DFT results

- bare Ru(0001) versus amorphous InGaZnO4 with 6.9 OH per nm², initial uptake of (1-ethyl-1,4-cyclohexadiene)(ethylbenzene)ruthenium with no inhibitor, precursor at 10 Pa: transition-state theory on rev-vdW-DF2//r2SCAN+rVV10 (no better than guessing on published processes) (remark: this method missed its lab check on sticking probabilities; first steps on ideal surfaces, not a film's selectivity; one patch of a glass that a learned potential made; the limits are for a further step that takes 1 s or no time; the slab has a lower form; this approach missed its lab check on selectivity; uptake on InGaZnO4 may be too low; uptake on Ru(0001) may be too high) log10 uptake-rate ratio, Ru(0001) over InGaZnO4, at 150 °C (lower bound) 8.8, log10 uptake-rate ratio, Ru(0001) over InGaZnO4, at 250 °C (lower bound) 8.4, log10 uptake-rate ratio, Ru(0001) over InGaZnO4, at 350 °C (lower bound) 8.1, maximum log10 ratio of uptake rates, Ru(0001) over InGaZnO4, at 150 °C (upper bound) 12.8, maximum log10 ratio of uptake rates, Ru(0001) over InGaZnO4, at 250 °C (upper bound) 11.3, maximum log10 ratio of uptake rates, Ru(0001) over InGaZnO4, at 350 °C (upper bound) 10.3